{"formula": "α-cristobalite SiO2(101) with 4.9 single silanols per nm²", "case": "band of the Hf-N stretch of N bonded to two C and Hf (mixed with the rock of CH3 bonded to N; symmetric N-C stretch of CH3 bonded to N; the higher in wavenumber of 2 such; one mode per cell) at the reacting site after the step O-H* + HfCp(NMe2)3 → O-Hf(C5H5)(NMe2)2* + HNMe2, 1.6 nm² cell", "xc": "GGA-PBEsol", "remark": "such values missed their lab check in r2SCAN+rVV10; the product may have lower forms", "ω_harm [cm⁻¹]": 528}